compound	symmetry	functional	result
GeMgSe<sub>3</sub>	#11	r2SCAN+rVV10	hole effective mass along [010] 0.31 mₑ; m<sub>h</sub>* along [10−1] 8.1 mₑ; effective mass of holes in a direction inclined at 29° to [101] 11 mₑ
AgF<sub>4</sub>Sc	#14	r²SCAN	hole effective mass m<sub>h</sub>* at 11° from the (001) normal 3.6 mₑ; hole effective mass along [010] 3.8 mₑ; hole effective mass at 11° from the a axis 7.0 mₑ